Calculated properties

formula & space group & case & theory & remark & result \\
\hline
hexagonal Co$_3$Si & P6$_3$/mmc & substitutional Mg on the Si site (MgSi), 1 in every 6 substituted & HSE06 & - & spin polarization near E$_F$ -18.61 %; net spin magnetisation per cell 30.62 Bohr magnetons; maximum site-projected spin moment 1.919 Bohr magnetons \\
tetragonal Ti$_5$MnRh$_4$ (110) & P4/mmm & 6.3 Å thick layer & PBEsol & doubtful & spin polarization near E$_F$ -9.41 % \\
Suzuki-type Li$_6$FeCl$_8$ & - & - & r²SCAN & - & spin polarization near E$_F$ -100 %; maximum site-projected spin moment 3.603 Bohr magnetons \\
tetragonal Fe$_3$PtNi$_2$ (110) & P4/mmm & 5.5 Å thick layer & HSEsol & doubtful & spin polarization near E$_F$ -47.88 % \\
cubic CoPtZn$_2$ & Fm$\bar{3}$m & substitutional Cu on the Zn site (CuZn), 1 in every 16 substituted & HISS & doubtful & spin polarization near E$_F$ -6.81 %; net spin magnetisation per cell 13.46 Bohr magnetons; maximum site-projected spin moment 1.859 Bohr magnetons \\
Mn4FePtNi4 & - & (110) film, about 9 Å thick (on the ordered crystal's own axes), with Pd for the outermost Mn & PBEsol & doubtful & spin polarization near E$_F$ -27.04 % \\
hexagonal Ti$_4$ZnInO$_2$ & P$\bar{6}$m2 & substitutional Mn on the Ti site (MnTi) (site 1 of 2), 1 in every 16 substituted & HSE06 & - & spin polarization near E$_F$ -0.99 %; net spin magnetisation per cell 4.057 Bohr magnetons; maximum site-projected spin moment 4.136 Bohr magnetons \\
spinel MgV$_2$O$_4$ & - & substitutional Ca on the vanadium site (Ca$_{\mathrm{V}}$), doped with 12.5% calcium & r²SCAN & not the ground state & spin polarization near E$_F$ 99.94 %; net spin magnetisation per cell 13 Bohr magnetons; maximum site-projected spin moment 1.569 Bohr magnetons \\
Cr3N2 & C2/m & P substituting for N (site 2 of 3), 1 in 18 & r²SCAN & doubtful & spin polarization near E$_F$ 8.46 %; net spin magnetisation per cell 20.69 Bohr magnetons; maximum site-projected spin moment 2.420 Bohr magnetons \\
monoclinic Mg$_2$Co$_3$CuO$_6$ & Pm & - & r²SCAN & not the ground state & spin polarization near E$_F$ -63.68 %; maximum site-projected spin moment 2.674 Bohr magnetons \\
MnCo2Si & P4/mmm & neutral Si vacancy, 32-atom cell & r²SCAN & doubtful: the average over energy may be far from the value at the Fermi level itself, and can even change the other way & spin polarization near E$_F$ 44.48 % \\
monoclinic Hf$_6$Fe$_5$Ni & C2/m & substitutional Co on the Fe site (CoFe) (site 2 of 3), 1 in every 10 substituted & r2SCAN+rVV10 & - & spin polarization near E$_F$ 16.78 %; maximum site-projected spin moment 1.254 Bohr magnetons \\
tetragonal Ti$_2$WMn$_3$ & P4/mmm & - & MS0 & - & spin polarization near E$_F$ -9.83 %; maximum site-projected spin moment 0.179 Bohr magnetons \\
cubic Y$_4$FeGa$_{12}$ & Im$\bar{3}$m & neutral missing Y atom (VY), cell size N$_{atoms}$ = 34 & PBEsol & - & spin polarization near E$_F$ -13.16 %; maximum site-projected spin moment 1.313 Bohr magnetons \\
orthorhombic VMo$_2$TaS$_8$ & Pmm2 & substitutional Cr on the Mo site (Cr$_{\mathrm{Mo}}$) (site 2 of 2), 1 in every 4 substituted & HSE06+D3(BJ) & - & spin polarization near E$_F$ -29.99 %; net spin magnetisation per cell 3.462 Bohr magnetons; maximum site-projected spin moment 2.400 Bohr magnetons \\
Heusler NbCo$_2$Al & - & - & HSE06 & doubtful: the average over energy may be far from the value at the Fermi level itself, and can even change the other way & spin polarization near E$_F$ -1.89 % \\
cubic ScVF$_6$ & Fm$\bar{3}$m & neutral Sc on the vanadium site (Sc$_{\mathrm{V}}$), cell size N$_{atoms}$ = 32 & r²SCAN & doubtful: the run may have ended in a false, metastable or unconverged electronic or spin state & spin polarization near E$_F$ 100 % \\
tetragonal Ti$_3$TaCoAl$_5$ (110) & P4mm & 7.9 Å thick layer & r²SCAN & doubtful & spin polarization near E$_F$ 2.11 % \\
tetragonal MnGaGe (100) & I4/mmm & 7.8 Å thick layer & LDA & doubtful & spin polarization near E$_F$ -32.04 % \\
Co3Ni5Cu2 & P3m1 & Pt substituting for Ni (site 2 of 5), 20% Pt & HSE06 & doubtful: the cells may be in different spin or electronic states, so their differences needn't come from the stated change & spin polarization near E$_F$ -37.01 %; net spin magnetisation per cell 10.2 Bohr magnetons \\
tetragonal Co$_4$CuGa$_5$ (110) & P4/mmm & 4.0 Å thick layer & r2SCAN+rVV10 & doubtful & spin polarization near E$_F$ -50.62 % \\
cubic ScCoCuIn & F$\bar{4}$3m & neutral Co on the In site (CoIn), cell size N$_{atoms}$ = 32 & PBEsol & doubtful: the cells may be in different spin or electronic states, so their differences needn't come from the stated change & spin polarization near E$_F$ -7.75 %; net spin magnetisation per cell 2.965 Bohr magnetons; maximum site-projected spin moment 1.508 Bohr magnetons \\
cubic Fe$_2$Al$_3$Si & Fd$\bar{3}$m & substitutional Au on the Fe site (AuFe), 1 in every 8 substituted & r²SCAN & - & spin polarization near E$_F$ -11.75 %; maximum site-projected spin moment 1.500 Bohr magnetons \\
cubic PdAl$_2$ & Fm$\bar{3}$m & substitutional Mn on the Al site (MnAl), 1 in every 32 substituted & r2SCAN+rVV10 & - & spin polarization near E$_F$ -0.78 %; net spin magnetisation per cell 4.214 Bohr magnetons; maximum site-projected spin moment 4.176 Bohr magnetons \\